shorted FeCAP made of (111)-oriented Pca21 Hf0.5Zr0.5O2 and Ru(0001) electrodes, 6 cation planes thick, ordered alloy, hcp Ru strained to fit the film, abrupt single-domain model, polarization counted from cubic fluorite, with 1/2 O removed and 1/2 N added for each outermost cation at its top interface, at the bottom electrode
functional: TASK on r2SCAN+rVV10 geometries
remark: the same calculation in r2SCAN+rVV10 missed its lab check; includes any change in the interface's bonding
ferroelectric modulation of the electron barrier height (polarisation away from minus towards the electrode): -0.28 eV

the aqueous cleavage of the Ge-Si bond of GeH(SiH3)F-SiH3 (a cluster model of SiGe) by HF, 3 further explicit waters, etchant at 1 mol/L, an alternative to the lowest path found, direct path with no adduct
functional: ωB97M-V/SMD//B3LYP-D4
remark: this method missed its lab check; ωB97M-V's barriers for Ge and SiGe are far above those from measured etch rates
Gibbs energy of activation at 25 °C taken as the largest increase from the reactants or any preceding minimum: 155.1 kJ mol⁻¹

reaction Al(CH3CH(CH2)CH3)3Cl* + Ti(N(CH3)2)2Cl* → Ti(CH3CH(CH2)CH3)(N(CH3)2)2Cl* + Al(CH3CH(CH2)CH3)2Cl* on Al-terminated Al3Ti(110)
functional: optB88-vdW//rev-vdW-DF2
remark: the same calculation in rev-vdW-DF2 missed its lab check; only an estimate, as no saddle converged
activation energy E_a (reference: reactants adsorbed separately): 1.48 eV

isolated slab of 6 cation layers cut parallel to the (001) plane of β-Ga2O3 (space group C2/m), indexed on a 12.2 × 3.0 × 5.8 Å cell, 2×1 cell, with 1 × (O replaced by 2 F) on each face per 37 Å² cell
functional: r2SCAN+rVV10
remark: not checked against measurements; the k-mesh can miss a band edge
χ (bulk CBM, two-surface average): 5.64 eV

gaseous RuEt, name: ethylruthenium
functional: CCSD(T)//ωB97X-D3(BJ)
remark: not checked against measurements; a species has a lower, rearranged form
ionisation energy (vertical): 7.27 eV
adiabatic ionization energy (rearranged cation): 6.70 eV
vertical first electron affinity: 0.80 eV
adiabatic electron affinity (AEA): 0.83 eV

amorphous InGaZnO4 with an amorphous HfO2 overlayer, O atom (bonded to 3 In at 2.07 to 2.18 Å; 2.2 Å from the defect's centre; 4.3 Å into the amorphous InGaZnO4 from the interface) at an O vacancy (charge +2; 5.2 Å into the amorphous InGaZnO4 from the interface) in a stack
functional: r2SCAN ΔSCF on HSE06 geometries
remark: atoms' shifts narrowly missed their lab check; one small model of the interface; includes a wider rearrangement of the stack; atoms move off their sites
O 1s binding energy shift with respect to the same atom without the defect: 0.35 eV

α-cristobalite SiO2(101) with 4.9 single silanols per nm², reaction O-H* + InMe3 → O-InMe2* + CH4 (first ligand exchange), 1.63 nm² cell
functional: r2SCAN+rVV10
remark: this method missed its lab check on barriers
activation barrier from the adsorbed state: 0.55 eV
E_TS relative to separated reactants: -0.32 eV
reverse activation barrier measured from the adsorbed final state: 1.78 eV
E_a,overall incl. desorption (largest energy increase from any state to a later one): 0.55 eV

loss of one Cl atom from adsorbed Ta(CH3)2Cl to the surface, forming Ta(CH3)2* and Cl*, on Al-terminated Al3Ta(110)
functional: RPBE//rev-vdW-DF2
remark: this method puts whole depositions too far uphill
ΔE of reaction with adsorbates at infinite separation: -0.02 eV

a free-standing (100) film of 12 cation layers cut from tetragonal (P42/nmc) HfO2, indexed on a 3.6 × 3.6 × 5.2 Å cell, bare
functional: r2SCAN+rVV10
remark: not checked against measurements; it may have no barrier to the lower form; only metastable; the k-mesh can miss a band edge
electron affinity from the bulk band edge for the surface with the higher vacuum level: 1.99 eV
bulk-based EA of the surface with the lower E_vac: 1.03 eV

bare C54-TiSi2(001), C atom (bonded to H and 2 C; one of 2 alike) of intact adsorbed HfCp(NMe2)3, coverage 0.64 per nm²
functional: r2SCAN+rVV10
remark: the thin slab distorts; the surface is metastable, as it has a lower form; partly dissociated, with a bond stretched by over 18%
bonded C–H distance: 1.08 Å
d_min(C–C): 1.40 Å
C-C bond length (max): 1.42 Å
height relative to the topmost heavy atom of the surface before adsorption: 3.0 Å

bare RuAl(110), surface Ru atom (bonded to H, 6 Al and 4 Ru, and to 2 C of the adsorbate; 0.2 Å above the adsorbate-free surface's top heavy atom; one of 2 alike) beside reacted GaEt3 (split into C2H5Ga (on Al and Ru) and 2 × C2H5 (on Ru)), coverage 1.00 per nm²
functional: r2SCAN ΔSCF on r2SCAN+rVV10 geometries
remark: its lab check passed, but had no case like this; other products may be lower
Ru 3d5/2 BE shift from the substrate signal: 0.48 eV
Ru 3d5/2 XPS shift due to initial-state effects, measured from the substrate's own peak: 0.50 eV
Ru 3d5/2 core-level shift from the substrate line (final-state part only): -0.02 eV

W(110) (clean surface), reaction [C7H5O]* + Hf(NMe2)4 → NMe2* + [C7H5O]Hf(NMe2)3* (Hf(NMe2)4 = tetrakis(dimethylamido)hafnium) at a full inhibitor layer of benzaldehyde (bound by benzaldehyde → C7H5O* + ½ H2; 2.0 per nm²), cell footprint 1.48 nm²
functional: optB88-vdW//r2SCAN+rVV10
remark: not checked against measurements
reaction energy from the separated reactants to the adsorbed products: -1.19 eV

bare Ir(111), surface Ir atom (bonded to 9 Ir, and to N of the adsorbate; 0.1 Å above the adsorbate-free surface's top heavy atom; one of 2 alike) beside the adsorbed product of the step Hf(NMe2)4 → Hf(NMe2)3* + NMe2*, coverage 0.98 per nm²
functional: r2SCAN+rVV10
remark: the product may have lower forms
d_min(Ir–Ir): 2.63 Å
Ir-Ir bond length (max): 2.80 Å
iridium–nitrogen bond distance to the adsorbate: 2.22 Å

perovskite polymorph of NaTaO3, (001) thin film, +3% in-plane biaxial strain, Cc symmetry
functional: DD-PBE0 on r2SCAN+rVV10 geometries
remark: not checked against measurements
calculated band gap: 4.57 eV

the reaction 2 NiCp2(g) + 1/2 Si2Cl6(g) + 7/2 H2(g) → Ni2Si(s) + 4 CpH(g) + 3 HCl(g)
functional: optB88-vdW//rev-vdW-DF2
remark: this method missed its lab check, putting depositions too far uphill
E_elec(products) − E_elec(reactants): -0.97 eV
free energy of reaction, ΔG_r, at 200 °C and a partial pressure of 1 bar for each gas: -1.68 eV
free energy of reaction, ΔG_r, at 300 °C and a partial pressure of 1 bar for each gas: -1.88 eV
free energy of reaction, ΔG_r, at 400 °C and a partial pressure of 1 bar for each gas: -2.07 eV

suspended 5-cation-layer-thick TiO2 membrane cut parallel to the (101) plane of anatase (I41/amd), before adsorption
functional: HSE06 on r2SCAN+rVV10 geometries
remark: this method missed its lab check; the k-mesh can miss a band edge
IE from the bulk valence band edge (two-face mean): 8.47 eV

Cu_4 on clean InP(110), before reaction with the surface
functional: rev-vdW-DF2
remark: the same calculation in r2SCAN+rVV10 missed its lab check; an atom lies within the surface; rests on an intact structure that is metastable against reacting with the surface
energy of the heaped or upright form less the flat-lying form: -0.35 eV

gaseous GeMe3(CF3), name: trimethyl(trifluoromethyl)germane
functional: binary-encounter-Bethe (BEB) theory on Hartree-Fock orbitals with an ωB97M-V threshold
remark: not checked against measurements
100 eV total electron ionisation (EI) cross-section: 15.5 Å²
200 eV total electron ionisation (EI) cross-section: 12.9 Å²
500 eV total electron ionisation (EI) cross-section: 7.87 Å²
1000 eV total electron ionisation (EI) cross-section: 4.86 Å²

the reaction AlH2I* → AlHI* + H* on Al/Sc-terminated Al3Sc(111)
functional: harmonic transition-state theory on optB88-vdW//rev-vdW-DF2
remark: the same calculation in rev-vdW-DF2 missed its lab check on barriers
log10 k_f(200 °C) in s⁻¹: 11.8
log10 k_f(300 °C) in s⁻¹: 11.8
log10 k_f(400 °C) in s⁻¹: 11.9
log10(k_rev/s⁻¹) at 300 °C, per site at unit coverages: 8.8
log10 of the fraction of gas-phase collisions with the surface that lead to reaction at 300 °C: 0.0

Si(111):H (1 H per top Si), etch step (*Si)GeH(OH)2 + HCl(g) → *SiH + GeHCl(OH)2(g) (HCl breaking the last Ge-Si back bond), computational cell spanning 1.15 nm² in the surface plane
functional: rev-vdW-DF2//r2SCAN+rVV10
remark: not checked against measurements
E_ads = E(surface + reactant) − E(surface) − E(reactant): -0.38 eV
overall reaction energy (isolated reactants to isolated products): -0.22 eV
energy of reaction from infinitely separated reactants to surface-bound products prior to desorption: -0.46 eV
desorption energy of the gas-phase product: 0.23 eV

gas-phase dissociative electron attachment e⁻ + Mo(allyl)(CO)2 → Mo(CO)2⁻ + allyl
functional: B2GP-PLYP-D3(BJ)//ωB97X-D3(BJ)
remark: not checked against measurements; a ground state's spin is unsure
thermochemical onset at 0 K: 1.78 eV

AlCpI adsorbed on Al/Co-terminated CoAl(110)
functional: rev-vdW-DF2
net Bader charge of the adsorbate: -0.38 e
ΔΦ (after minus before adsorption) at one adsorbate per 0.91 nm²: -0.20 eV
highest adsorbate normal-mode frequency (harmonic approximation): 3044 cm-1

Si–O cleavage reaction Si(CH3)(OH)2–OSiH3 + 2 HF in water (cluster model of low-k OSG), extra explicit H2O: 3, etchant: 1 mol/L, preassociated, mechanism: associative
functional: LC-ωPBE-D3(BJ)/SMD//B3LYP-D4
remark: this method missed its lab check
ΔG of the reactant complex vs. separated reactants (25 °C): 27.0 kJ mol⁻¹
ΔG of TS1 for Si-F bond formation at 25 °C with respect to the separate reactants: 70.8 kJ mol⁻¹
Gibbs free energy of the first intermediate (adduct) relative to the separated reactants at 25 °C: 58.3 kJ mol⁻¹
Gibbs free energy change from the isolated reactants to the second transition state (involving 3 H transfers) at 25 °C: 60.8 kJ mol⁻¹
ΔG of the second intermediate vs. separated reactants (adduct, 25 °C): 50.8 kJ mol⁻¹
Gibbs free energy change from the separated reactants to the product complex at 25 °C: 18.6 kJ mol⁻¹

amorphous Ta2O5 with an areal OH density of 4.7 groups/nm², reaction O-H* + Zr(NMe2)4 → O-Zr(NMe2)3* + HNMe2 (first ligand exchange), cell cross-section 1.27 nm² parallel to the surface
functional: RPBE//r2SCAN+rVV10
remark: r2SCAN+rVV10 missed its lab check on barriers; a barrierless path may exist; a lower path may exist; one patch of a glass that a learned potential made; other bonds change too
E_a,overall incl. desorption (largest energy increase from any state to a later one): 0.47 eV